Computed values

DFT (PBE) gives AlB2-type TaB2 (P = 9 GPa) a N(E) within ~0.2 eV of E_F of 0.339 states/eV per atom and a ⟨v_F⟩ of 8.769 10⁵ m/s.

DFT (PBEsol) predicts that AlB2-type HfB2 (space group P6/mmm) has a N(E) within ~0.2 eV of E_F of 0.099 states/eV per atom, a direction-averaged Drude plasma frequency of 4.701 eV, an intraband plasma energy for polarisation parallel to the basal plane of 4.789 eV, an ω_p ∥ c of 4.519 eV, an orientationally averaged ρλ figure of merit of 21.93 10⁻¹⁶ Ω m² and an in-plane ρ_0 × λ (⊥ c) of 21.00 10⁻¹⁶ Ω m².

WC gives CsCl-type MgAu a N(E) within ~0.2 eV of E_F of 0.268 states/eV per atom, a ⟨v_F⟩ of 13.28 10⁵ m/s, a direction-averaged Drude plasma frequency of 8.877 eV and an orientationally averaged ρλ figure of merit of 8.818 10⁻¹⁶ Ω m².

r²SCAN+rVV10 predicts that tetragonal Al2PN (space group No. 115) (remark: doubtful) has a N(E) within ~0.2 eV of E_F of 0.047 states/eV per atom.